{"formula": "La2RhSi", "sg": "P2_1/m", "xc": "DFT-r2SCAN", "resistivity times mean free path along worst axis [×10⁻¹⁶ Ω m²]": 36.6}
{"formula": "NaCu2MnBr6", "sg": "C2/c", "xc": "r2SCAN+U+rVV10", "resistivity times mean free path along worst axis [×10⁻¹⁶ Ω m²]": 144, "spin polarisation of current [%]": 100}
{"formula": "Ag2Au3", "sg": "P4/m", "xc": "DFT-r2SCAN", "resistivity times mean free path along worst axis [×10⁻¹⁶ Ω m²]": 11.2}
{"formula": "Sr3La3Au4", "sg": "Amm2", "xc": "DFT-r2SCAN", "resistivity times mean free path along worst axis [×10⁻¹⁶ Ω m²]": 52.5}
{"formula": "BaFe2Al3", "sg": "Cmcm", "xc": "DFT-r2SCAN", "resistivity times mean free path along worst axis [×10⁻¹⁶ Ω m²]": 51.0}
{"formula": "FeCo2Pt", "sg": "I-4m2", "xc": "DFT-r2SCAN", "resistivity times mean free path along worst axis [×10⁻¹⁶ Ω m²]": 10.6, "spin polarisation of current [%]": 48}
{"formula": "PbMo6Se8", "sg": "R-3", "xc": "DFT-r2SCAN", "resistivity times mean free path along worst axis [×10⁻¹⁶ Ω m²]": 69.6}
{"formula": "Ir2B", "sg": "Fdd2", "xc": "DFT-r2SCAN", "resistivity times mean free path along worst axis [×10⁻¹⁶ Ω m²]": 14.1}
{"formula": "MnFe5Ni6", "sg": "Cmmm", "xc": "DFT-r2SCAN", "resistivity times mean free path along worst axis [×10⁻¹⁶ Ω m²]": 9.03, "spin polarisation of current [%]": 55}
{"formula": "AgZr4S8", "sg": "R-3m", "xc": "DFT-r2SCAN", "resistivity times mean free path along worst axis [×10⁻¹⁶ Ω m²]": 208}
{"formula": "CaSc2Au3", "sg": "P4/mmm", "xc": "DFT-r2SCAN", "resistivity times mean free path along worst axis [×10⁻¹⁶ Ω m²]": 22.4}
{"formula": "ScFe4Ga8", "sg": "I4/mmm", "xc": "DFT-r2SCAN", "resistivity times mean free path along worst axis [×10⁻¹⁶ Ω m²]": 22.3, "spin polarisation of current [%]": 25}
{"formula": "CoRh5Ga6", "sg": "Immm", "xc": "DFT-r2SCAN", "resistivity times mean free path along worst axis [×10⁻¹⁶ Ω m²]": 22.8}
{"formula": "CaPt2AlGe", "sg": "P4/nmm", "xc": "DFT-r2SCAN", "resistivity times mean free path along worst axis [×10⁻¹⁶ Ω m²]": 20.9}
{"formula": "HfTi2Ni2Pd2As4", "sg": "Pm", "xc": "DFT-r2SCAN", "resistivity times mean free path along worst axis [×10⁻¹⁶ Ω m²]": 187}
{"formula": "Rb2GdF6", "sg": "P-62m", "xc": "DFT-r2SCAN", "resistivity times mean free path along worst axis [×10⁻¹⁶ Ω m²]": 204, "spin polarisation of current [%]": -100}